Calculated properties

an extra Cu atom in amorphous Ta3N5, charge +1, mean over cells by RPA on r2SCAN's orbitals (remark: not checked against measurements; a learned potential made the glass; a lower path may be missing; from 1 of 2 cells) => change from r2SCAN in the barrier to migrate 10 Å from its lowest site 0.01 eV
ALD surface step Al(CH3CH(CH2)CH3)(CH2CHCH2)* → Al(CH2CHCH2)* + CH3CH(CH2)CH3* on the Al/Rh-terminated RhAl(110) slab by harmonic transition-state theory on optB88-vdW//rev-vdW-DF2 (remark: the same calculation in rev-vdW-DF2 missed its lab check on barriers) => log10 of the forward rate constant in s⁻¹ (200 °C) 4.4, log10 of the forward rate constant in s⁻¹ (300 °C) 5.9, log10 of the forward rate constant in s⁻¹ (400 °C) 6.9, log10 of the backward rate constant in s⁻¹ (300 °C, per site at unit coverages) 9.5
gas-phase reaction Al(CH3CH(CH2)CH3)2(EtCp) → Al(cyclo[C(CH2)CHCHCHCH])(CH3CH(CH2)CH3)2 + CH3 by a collision-limit estimate on ωB97M(2)//PBE0-D3(BJ) with Lindemann falloff (remark: not checked against measurements) => log10 of an upper bound on the rate constant in s⁻¹ (300 °C, in 100 Pa of N2) -10.6
amorphous oxide with a metal composition of In:Ga:Zn = 10:1:1, O atom (neighbours Ga at 1.88 Å (which has 4 O), In at 2.14 Å (5 O), In at 2.19 Å (6 O), In at 2.28 Å (5 O); 2.76 Å from the defect) at interstitial H (charge -1; as H on metal; nearest metals In at 1.8 Å, In at 2.1 Å, In at 2.9 Å, In at 2.9 Å and In at 3.2 Å) by HSE06 ΔSCF on r2SCAN geometries (remark: not checked against measurements; a learned potential made the glass; usually not the lowest form at this charge; without the cell's charged background, about 0.2 eV higher per unit of positive charge) => core-level O 1s binding-energy shift (relative to its element's mean in the defect-free film) 0.78 eV
pristine (111) facet of Cu, ordered monolayer of the alkyne C14H26 (R-C≡CH → RCC* + ½ H2, R = dodecyl), 4.55 molecules/nm², 1 per cell by rev-vdW-DF2 (remark: this kind of calculation missed its lab check) => monolayer thickness (from the uncoated surface's top atom to the molecules', not counting H) 14.1 Å
GaN(0001), with three F for every four top Ga atoms, band of the Ga-F stretch of F bonded to Ga (3 modes per cell), 1.0 nm² per periodic cell by r2SCAN+rVV10 (remark: the slab has an unscreened polarization field) => harmonic wavenumber of the band's lowest mode 643 cm-1, harmonic wavenumber of the band's highest mode 660 cm-1, harmonic wavenumber (as seen by a field normal to the surface) 660 cm-1, harmonic wavenumber (as seen by a field parallel to the surface) 644 cm-1
bare Mo(110), C atom (in C2H5N; bonded to 3 H and N) of the adsorbed product of the step NMe2* → MeN=CH2* + H* (earlier: NMe2 is adsorbed alone), coverage 0.89 per nm² by r2SCAN+rVV10 (remark: the product may have lower forms) => shortest bond length C-H 1.09 Å, longest bond length C-H 1.10 Å, bond length C-N 1.46 Å, height above the adsorbate-free surface's top heavy atom 3.0 Å
low-density a-InGaZnO4 (ρ = 4.75 g/cm³), O atom (bonded to 1 In, 1 Ga and 1 Zn; 3.91 Å from the defect) at an O vacancy holding one H (charge -1; as H on metal; the missing O was bonded to 1 In, 2 Ga and 1 Zn; nearest metals Ga at 1.9 Å, Ga at 2.2 Å, In at 2.3 Å, Ga at 2.9 Å and Zn at 3.0 Å) by LAK on r2SCAN geometries (remark: such values missed their lab check; a learned potential made the glass; metals trap two of the electrons, and in HSE06 such forms are almost never as stable as charge +1) => quadrupole coupling C_Q of ¹⁷O 5.74 MHz
amorphous Ga-Zn oxide (Ga:Zn = 5:1), O atom (bonded to 3 Ga; 3.68 Å from the defect) at interstitial H (charge -1; as H on metal; nearest metals Ga at 1.5 Å, Ga at 2.0 Å, Ga at 3.2 Å, Zn at 3.3 Å and Ga at 3.6 Å) by LAK on r2SCAN geometries (remark: such values missed their lab check; a learned potential made the glass; usually not the lowest form at this charge; includes a lasting rearrangement of the glass) => quadrupole coupling C_Q of ¹⁷O 4.93 MHz
gas-phase NH2⁺ formation via e⁻ + WF5(NH2) → WF5 + NH2⁺ + 2e⁻ by B2GP-PLYP-D3(BJ)//ωB97X-D3(BJ) (remark: not checked against measurements) => thermochemical threshold energy at 0 K 14.52 eV
one aluminum atom on an unsupported GaSe monolayer with one selenium vacancy on the upper side by r2SCAN+rVV10 (remark: not checked against measurements; may not be converged; a trap on the path costs more to leave; from below, a trap on the path costs more to leave) => barrier to pass through the sheet from where it lands (from above) 1.78 eV, barrier to pass through the sheet from where it lands (from below) 1.35 eV
amorphous In-Ga-Zn oxide (In:Ga:Zn = 1:3:2), Zn atom (bonded to 5 O and 1 H; to 6 O without the defect; 1.87 Å from the defect) at an O vacancy holding one H (charge -1; as H on metal; the missing O was bonded to 1 Ga and 3 Zn; nearest metals Ga at 1.6 Å, Zn at 1.6 Å, Ga at 2.0 Å, Ga at 3.2 Å and Ga at 3.3 Å) by HSE06 on r2SCAN geometries (remark: such values missed their lab check; a learned potential made the glass; it may ionize in a larger cell; metals trap two of the electrons, and in HSE06 such forms are almost never as stable as charge +1) => quadrupole coupling C_Q of ⁶⁷Zn 10.4 MHz